{"formula": "single tin solute atom on a substitutional site 2.2 Å below the (110) surface of tungsten", "xc": "RPBE on rescaled rev-vdW-DF2 geometries", "remark": "the same calculation in rev-vdW-DF2 missed its lab check on pure metals", "substitution energy referenced to solid α-Sn and solid W [eV]": 2.09, "impurity segregation energy, E(this site) − E(same site type 4.4 Å deep) [eV]": 0.18}
{"formula": "amorphous indium gallium zinc oxide with an atomic ratio of In:Ga:Zn = 4:2:3", "case": "In atom (bonded to 5 O; to 6 O without the defect; 2.31 Å from the defect) at an O vacancy (charge 0; the missing O was bonded to 2 In and 1 Ga; nearest metals Ga at 1.4 Å, In at 1.8 Å, In at 2.3 Å, Zn at 2.7 Å and Zn at 3.4 Å)", "xc": "HSE06 on r²SCAN geometries", "remark": "such values missed their lab check, which had only other elements; a learned potential made the glass", "C_Q (e²qQ/h) of ¹¹⁵In [MHz]": 230}